Simulation summary

With r²SCAN, we obtain for LuCo3Cr4O12 (Im-3) a rigidity modulus of 101 GPa and a Young's modulus of elasticity of 265 GPa.
Calculations on RuRe2O6 (P321) with r²SCAN yield a rigidity modulus of 149 GPa and a Young's modulus of elasticity of 380 GPa.
Calculations on MoMn (Fd-3m) with r²SCAN yield a rigidity modulus of 73 GPa and a Young's modulus of elasticity of 186 GPa.
With r²SCAN, we obtain for Fe2PdSi2 (C2/m) a rigidity modulus of 62 GPa and a Young's modulus of elasticity of 161 GPa.